formula	system	functional	remark	mean energy of the lowest minority-spin Ti d level in the conduction band (above the valence band edge) [eV]	bottom of the lowest minority-spin Ti d level in the conduction band (above the valence band edge) [eV]	top of the lowest minority-spin Ti d level in the conduction band (above the valence band edge) [eV]	filling of the lowest minority-spin Ti d level in the conduction band [%]	share on Ti of the lowest minority-spin Ti d level in the conduction band [%]
Ti-substituted α-Ga₂O₃ (R-3c) ([Ti] = 1.3×10²¹ cm⁻³, 3.12% of Ga sites)	periodic array of neutral dopants, at the undoped r2SCAN lattice, site symmetry 1, no spin-orbit coupling	TASK on r2SCAN geometries	not checked against measurements; another form is close in energy, and other methods may prefer it	6.22	6.11	6.33	0.0	80